Simulation summary

When an In atom (bonded to 6 O at 2.13 to 2.28 Å) in amorphous In-Ga-Zn-O (In:Ga:Zn = 2:1:2) (non-defective cell, melt-quench realization 6) is calculated with LAK on r2SCAN geometries (remark: such values missed their lab check, which had only other elements; a learned potential made the glass), the ¹¹⁵In nuclear quadrupole coupling constant (C_Q) is -99 MHz.
When an In atom (bonded to 6 O; 3.20 Å from the defect) at interstitial H (charge +1; as a hydroxyl; nearest metals Zn at 2.3 Å, Zn at 2.4 Å, Zn at 2.5 Å, Zn at 2.6 Å and Zn at 3.1 Å) in amorphous In-Zn oxide (In:Zn = 1:5) is calculated with LAK on r2SCAN geometries (remark: such values missed their lab check, which had only other elements; a learned potential made the glass), the ¹¹⁵In nuclear quadrupole coupling constant (C_Q) is -240 MHz.
When an In atom (bonded to 6 O; 3.75 Å from the defect) at an O vacancy (charge +2; the missing O was bonded to 4 In; nearest metals In at 2.1 Å, In at 2.3 Å, In at 2.5 Å, In at 2.6 Å and In at 3.3 Å) in non-crystalline In-Zn oxide of metal composition In:Zn = 2:1 is calculated with HSE06 on r2SCAN geometries (remark: such values missed their lab check, which had only other elements; a learned potential made the glass), the ¹¹⁵In nuclear quadrupole coupling constant (C_Q) is -142 MHz.
When an In atom (bonded to 5 O; 3.84 Å from the defect) at interstitial H (charge -1; as a hydroxyl; nearest metals Ga at 2.4 Å, Ga at 2.6 Å, Ga at 2.6 Å, In at 2.7 Å and In at 3.4 Å) in non-crystalline In-Ga oxide of metal composition In:Ga = 1:1 is calculated with LAK on r2SCAN geometries (remark: such values missed their lab check, which had only other elements; a learned potential made the glass; metals trap two of the electrons, and in HSE06 such forms are almost never as stable as charge +1; the sign means little, as η is near 1), the ¹¹⁵In nuclear quadrupole coupling constant (C_Q) is -285 MHz.
When an In atom (with a share of the trapped electrons; neighbours O at 2.05, 2.13, 2.14 and 2.35 Å; nearest metal Ga at 3.27 Å; 1.92 Å from the defect) at an O vacancy (charge 0; the missing O was bonded to 2 In and 1 Ga; nearest metals In at 1.9 Å, In at 2.1 Å, Ga at 2.2 Å, In at 3.6 Å and In at 3.6 Å) in amorphous In-Ga oxide (In:Ga = 2:1) is calculated with LAK on r2SCAN geometries (remark: such values missed their lab check, which had only other elements; a learned potential made the glass; it may ionize in a larger cell), the ¹¹⁵In nuclear quadrupole coupling constant (C_Q) is -107 MHz and the asymmetry ηQ of the quadrupole coupling tensor is 0.30.
When an In atom (bonded to 5 O; 3.81 Å from the defect) at an O vacancy (charge +2; the missing O was bonded to 1 In and 2 Ga; nearest metals Ga at 2.0 Å, Ga at 2.1 Å, In at 2.2 Å, Ga at 3.3 Å and Ga at 3.5 Å) in non-crystalline In-Ga oxide of metal composition In:Ga = 1:2 is calculated with HSE06 on r2SCAN geometries (remark: such values missed their lab check, which had only other elements; a learned potential made the glass), the ¹¹⁵In nuclear quadrupole coupling constant (C_Q) is -199 MHz.
When an In atom (bonded to 6 O; 3.81 Å from the defect) at interstitial H (charge -1; as H on metal; nearest metals Zn at 1.6 Å, In at 1.8 Å, Zn at 2.4 Å, Zn at 2.9 Å and Zn at 3.1 Å) in non-crystalline In-Zn oxide of metal composition In:Zn = 1:2 is calculated with LAK on r2SCAN geometries (remark: such values missed their lab check, which had only other elements; a learned potential made the glass; usually not the lowest form at this charge), the ¹¹⁵In nuclear quadrupole coupling constant (C_Q) is 227 MHz.
When an In atom (bonded to 6 O; 3.84 Å from the defect) at interstitial H (charge +1; as a hydroxyl; nearest metals Ga at 2.4 Å, Zn at 2.5 Å, Ga at 3.2 Å, Ga at 3.3 Å and In at 3.4 Å) in amorphous phase of InGaZnO4 (270 K/ps quench) is calculated with HSE06 on r2SCAN geometries (remark: such values missed their lab check, which had only other elements; a learned potential made the glass), the ¹¹⁵In nuclear quadrupole coupling constant (C_Q) is -187 MHz.